compound & symmetry & method & bulk modulus [GPa] \\
\hline
Zr$_6$IrCu$_5$ & Cmmm & PET-OMat-S (machine-learned potential) & 125 \\
ScAsO$_3$ & R3m & SevenNet-0 (machine-learned potential) & 78 \\
Zn$_2$PSb$_2$As & Cc & PET-OMAD-S (machine-learned potential) & 57 \\
TiPdSi$_2$ & P4/mmm & GGA-PBEsol & 166 \\
Mn12Ge2SnSi & Fm-3 & SevenNet-0 (machine-learned potential) & 176 \\
Zn3CdO8 & R-3 & MACE-MPA-0 (machine-learned potential) & 131 \\
Y$_5$Bi$_4$Se & I4/m & GGA-PBEsol & 63 \\
Fr3Bi & I4/mmm & GGA-PBEsol & 10 \\
Hf5ScAu8 & Amm2 & PET-OMAD-S (machine-learned potential) & 143 \\
Ba$_2$SnPbRh$_2$Ge$_4$ & Amm2 & GGA-PBEsol & 81 \\
Zr2Co2Sn & P4/mbm & GGA-PBEsol & 155 \\
YScSb$_2$ & Pmmn & PET-MAD-S 1.6 (machine-learned potential) & 62 \\
Zr$_3$TiNi$_8$ & Immm & PET-OMat-S (machine-learned potential) & 149 \\
TaNbGe4 & C2/m & GGA-PBEsol & 159 \\
Ni$_6$AuAg$_3$InSn & P3m1 & PET-OMat-S (machine-learned potential) & 111 \\
Cs$_2$SnCl$_2$I$_2$ & I4/mmm & GGA-PBEsol & 16 \\
SrAuP & Pmmm & GGA-PBEsol & 72 \\
IrCuO$_4$ & I4$_1$md & MACE-MPA-0 (machine-learned potential) & 175 \\
PdGaF$_6$ & P-1 & GGA-PBEsol & 34 \\
SnGe$_3$Se$_8$ & C2 & HSE & 16 \\
BaCoS$_2$O$_8$ & C2/m & PET-OMat-S (machine-learned potential) & 52 \\
Li$_3$Ta$_2$NbCo$_3$Al$_3$ & Imm2 & PET-OMat-S+D3(BJ) (machine-learned potential) & 159 \\
FePd$_4$Ni$_7$ & P2/m & EAM (force field) & 149 \\
NaZn2GaO4 & I-42m & GGA-PBEsol & 114 \\